Computed values

Formula; Symmetry; Case; Method; Remark; Result
D019 Fe3Ge; P63/mmc; -; r²SCAN; -; "modulus of elasticity in shear 56 GPa; E-modulus 147 GPa"
Mg2ZnTe2S; Cmc21; -; HSE06; -; average volume per atom 28 Å³ per atom
CdInAsS; P3m1; -; r2SCAN+rVV10, quasi-harmonic to first order; -; "r2SCAN-calculated average linear thermal expansivity at T = 300 K 5.2 ppm/°C; mean α_L (r²SCAN, 300–1000 K) 5.7 ppm/°C; thermodynamic Gruneisen parameter γ_th at T = 300 K from the r2SCAN meta-GGA 0.64; thermal pressure coefficient αK_T at 300 K calculated with r²SCAN 0.93 MPa/K; r2SCAN a-axis CTE at 300 K 5.6 ppm/°C; linear thermal expansion coefficient along the b axis at 300 K (r2SCAN) 5.6 ppm/°C"
Mg3MnS4; P-43m; -; HSE06; -; calculated minimum direct band gap 3.99 eV
Lu5Pb3; P63/mcm; (0001) slab; r²SCAN; -; electron work function 2.8 eV
DyFe2B2; Fddd; -; r²SCAN; 4f moments left out; "net magnetisation per magnetic atom with non-collinear spins allowed 0.00 Bohr magnetons; net magnetization after relaxing the spin orientations 0.00 T"
monazite-type BiPO4; P21/c; temperature: 300; HSE06; -; c-axis κ_l at T = 300 K obtained by solving the BTE at the HSE06 level 1.29 W/mK
YAl2Si2; P-3m1; -; r²SCAN; -; "rms group velocity of electrons at the Fermi energy 7.66 10⁵ m/s; a-axis plasma frequency 5.73 eV; b-axis plasma energy ħω_p 5.73 eV; plasma frequency ω_p along c 1.68 eV"